compound, space group, case, theory, remark, result
α-gallium oxide, -, "P interstitial defect, with the pure elements as reservoirs", r²SCAN with HSE06 band edges, a lower state may be missing; an unsure finite-size correction; not checked against measurements, energy of defect formation with the Fermi level at the gap centre 0.84 eV; stable charge state q at midgap E_F 3 e
zincblende indium arsenide, F-43m, "Ag replacing In, with the pure elements as reservoirs", r²SCAN+rVV10 with HSE06 band edges, not checked against measurements, energy of defect formation with the Fermi level at the gap centre 2.61 eV; stable charge state q at midgap E_F -1 e
α-germanium telluride, R3m, "Na replacing Ge, with the pure elements as reservoirs", DFT-HSE06, not checked against measurements, energy of defect formation with the Fermi level at the gap centre -1.81 eV; stable charge state q at midgap E_F -1 e; formation energy at the VBM for charge state -1 -1.45 eV
zincblende aluminum phosphide, -, "Sb replacing Al, with the pure elements as reservoirs", DFT-HSE06, not checked against measurements, energy of defect formation with the Fermi level at the gap centre 2.88 eV; stable charge state q at midgap E_F 2 e; formation energy at the VBM for charge state +2 0.60 eV; formation energy at the VBM for charge state +1 1.87 eV; formation energy at the VBM for charge state 0 3.55 eV
2H-molybdenum disulfide, P63/mmc, "K interstitial defect, with the pure elements as reservoirs", r²SCAN+rVV10 with HSE06 band edges, a lower state may be missing; not converged with the cell's size; not checked against measurements, energy of defect formation with the Fermi level at the gap centre 0.85 eV; stable charge state q at midgap E_F 1 e
zincblende boron phosphide, F-43m, "Cu interstitial defect, with the pure elements as reservoirs", rev-vdW-DF2 with HSE06 band edges, a lower state may be missing; not checked against measurements, energy of defect formation with the Fermi level at the gap centre 4.10 eV; stable charge state q at midgap E_F 1 e
3C-silicon carbide, -, "O interstitial defect, with the pure elements as reservoirs", DFT-HSE06, a lower state may be missing; not checked against measurements, energy of defect formation with the Fermi level at the gap centre 1.30 eV; stable charge state q at midgap E_F 0.00 e; formation energy at the VBM for charge state 0 1.30 eV
CdI2-type hafnium disulfide, -, "Na interstitial defect, with the pure elements as reservoirs", rev-vdW-DF2 with HSE06 band edges, a lower state may be missing; not checked against measurements, energy of defect formation with the Fermi level at the gap centre -1.76 eV; stable charge state q at midgap E_F 1 e
rocksalt magnesium oxide, -, "As interstitial defect, with the pure elements as reservoirs", r²SCAN with HSE06 band edges, a lower state may be missing; an unsure finite-size correction; not checked against measurements, energy of defect formation with the Fermi level at the gap centre 11.22 eV; stable charge state q at midgap E_F 3 e
indium antimonide-I, -, "Cl replacing Sb, with the pure elements as reservoirs", rev-vdW-DF2 with HSE06 band edges, an unsure finite-size correction; not checked against measurements, energy of defect formation with the Fermi level at the gap centre -0.65 eV; stable charge state q at midgap E_F 2 e
α-alumina, R-3c, "P interstitial defect, with the pure elements as reservoirs", rev-vdW-DF2 with HSE06 band edges, a lower state may be missing; not converged with the cell's size; an unsure finite-size correction; not checked against measurements, energy of defect formation with the Fermi level at the gap centre 7.70 eV; stable charge state q at midgap E_F 3 e
ZrO2 (zirconia), Pca21, "Pb replacing Zr, with the pure elements as reservoirs", rev-vdW-DF2 with HSE06 band edges, not checked against measurements, energy of defect formation with the Fermi level at the gap centre 8.36 eV; stable charge state q at midgap E_F 0.00 e
zinc-blende GaSb, F-43m, "S on Sb's site, with the pure elements as reservoirs", r²SCAN+rVV10 with HSE06 band edges, an unsure finite-size correction; not checked against measurements, energy of defect formation with the Fermi level at the gap centre 0.06 eV; stable charge state q at midgap E_F 1 e
cassiterite (tin dioxide), -, "Cu interstitial defect, with the pure elements as reservoirs", r²SCAN with HSE06 band edges, a lower state may be missing; not checked against measurements, energy of defect formation with the Fermi level at the gap centre 0.44 eV; stable charge state q at midgap E_F 2 e
Al7BN8, Cm, "As replacing Al, an ordered alloy, on the 4b site with 4 N neighbours at a mean 1.90 Å, with the pure elements as reservoirs", DFT-HSE06, not checked against measurements, energy of defect formation with the Fermi level at the gap centre 4.57 eV; stable charge state q at midgap E_F 2 e; formation energy at the VBM for charge state +2 -0.49 eV; formation energy at the VBM for charge state 0 5.78 eV; formation energy at the VBM for charge state -2 14.23 eV
ordered Sc0.125Al0.875N, Cm, "Ta replacing Al, an ordered alloy, on the 2a site with 4 N neighbours at a mean 1.91 Å, with the pure elements as reservoirs", rev-vdW-DF2 with HSE06 band edges, not checked against measurements, energy of defect formation with the Fermi level at the gap centre 2.01 eV; stable charge state q at midgap E_F 2 e
GaAl7N8, Cm, "interstitial Ru, an ordered alloy, with the pure elements as reservoirs", r²SCAN with HSE06 band edges, a lower state may be missing; an unsure finite-size correction; not checked against measurements, energy of defect formation with the Fermi level at the gap centre 7.58 eV; stable charge state q at midgap E_F 2 e
wurtzite beryllium oxide, -, "B replacing Be, with the pure elements as reservoirs", r²SCAN with HSE06 band edges, not checked against measurements, energy of defect formation with the Fermi level at the gap centre 2.45 eV; stable charge state q at midgap E_F 1 e
wurtzite aluminum nitride, P63mc, "B interstitial defect, with the pure elements as reservoirs", rev-vdW-DF2 with HSE06 band edges, a lower state may be missing; not checked against measurements, energy of defect formation with the Fermi level at the gap centre 5.26 eV; stable charge state q at midgap E_F 1 e
diamond-cubic Ge, Fd-3m, "Br on Ge's site, with the pure elements as reservoirs", r²SCAN with HSE06 band edges, an unsure finite-size correction; not checked against measurements, energy of defect formation with the Fermi level at the gap centre 2.79 eV; stable charge state q at midgap E_F 1 e
zincblende aluminum arsenide, F-43m, "Li interstitial defect, with the pure elements as reservoirs", rev-vdW-DF2 with HSE06 band edges, a lower state may be missing; not checked against measurements, energy of defect formation with the Fermi level at the gap centre -0.43 eV; stable charge state q at midgap E_F 1 e
rhombohedral yttrium oxyfluoride, R-3m, "Ti replacing Y, with the pure elements as reservoirs", r²SCAN with HSE06 band edges, not checked against measurements, energy of defect formation with the Fermi level at the gap centre 2.19 eV; stable charge state q at midgap E_F 1 e
FeSi-type ruthenium monosilicide, P213, "Te replacing Si, with the pure elements as reservoirs", r²SCAN with HSE06 band edges, an unsure finite-size correction; not checked against measurements, energy of defect formation with the Fermi level at the gap centre 3.32 eV; stable charge state q at midgap E_F 2 e
beta-silicon nitride, -, "Al interstitial defect, with the pure elements as reservoirs", DFT-HSE06, a lower state may be missing; not checked against measurements, energy of defect formation with the Fermi level at the gap centre 4.28 eV; stable charge state q at midgap E_F 1 e; formation energy at the VBM for charge state +3 -1.72 eV; formation energy at the VBM for charge state +2 -0.21 eV; formation energy at the VBM for charge state +1 1.39 eV; formation energy at the VBM for charge state -3 18.55 eV
hawleyite (cadmium sulfide), -, "Mo replacing Cd, with the pure elements as reservoirs", r²SCAN with HSE06 band edges, not checked against measurements, energy of defect formation with the Fermi level at the gap centre 1.47 eV; stable charge state q at midgap E_F 2 e
2H-WS2, P63/mmc, "interstitial K, with the pure elements as reservoirs", r²SCAN+rVV10 with HSE06 band edges, a lower state may be missing; not converged with the cell's size; not checked against measurements, energy of defect formation with the Fermi level at the gap centre 1.17 eV; stable charge state q at midgap E_F 1 e
alpha-quartz germanium dioxide, -, "Y replacing Ge, with the pure elements as reservoirs", rev-vdW-DF2 with HSE06 band edges, not converged with the cell's size; not checked against measurements, energy of defect formation with the Fermi level at the gap centre -2.43 eV; stable charge state q at midgap E_F -1 e
rhombohedral lanthanum aluminate, -, "Si replacing Al, with the pure elements as reservoirs", DFT-HSE06, not checked against measurements, energy of defect formation with the Fermi level at the gap centre 0.80 eV; stable charge state q at midgap E_F 1 e; formation energy at the VBM for charge state +1 -1.91 eV
wurtzite CdSe, P63mc, "Mg on Cd's site, with the pure elements as reservoirs", rev-vdW-DF2 with HSE06 band edges, not checked against measurements, energy of defect formation with the Fermi level at the gap centre -1.43 eV; stable charge state q at midgap E_F 0.00 e
alpha-arsenic telluride, C2/m, "Sb replacing As, on the 4i site with 3 Te neighbours at a mean 2.67 Å, with the pure elements as reservoirs", rev-vdW-DF2 with HSE06 band edges, not checked against measurements, energy of defect formation with the Fermi level at the gap centre -0.23 eV; stable charge state q at midgap E_F 0.00 e
orthorhombic lead zirconate, -, "Ca replacing Zr, with the pure elements as reservoirs", r²SCAN with HSE06 band edges, not checked against measurements, energy of defect formation with the Fermi level at the gap centre 3.17 eV; stable charge state q at midgap E_F -2 e
zincblende zinc selenide, -, "F interstitial defect, with the pure elements as reservoirs", rev-vdW-DF2 with HSE06 band edges, a lower state may be missing; not checked against measurements, energy of defect formation with the Fermi level at the gap centre -1.92 eV; stable charge state q at midgap E_F -1 e